DFT results

DD-PBE0 on HSE06 geometries run on GaAs (gallium arsenide), V_Ga–As_Ga pair, charge -2, spin 1/2, about Cs symmetry, nucleus: As with 3 Ga at 2.47 to 2.51 Å and 1 As at 2.54 Å, 4.19 Å from the atom with the most spin, mean of 2 alike (remark: the isotropic part lacks core polarization) finished: isotropic part of the ⁷⁵As hyperfine interaction = 157 MHz, axial hyperfine interaction parameter b for ⁷⁵As (where A∥ = a + 2b) = 43.5 MHz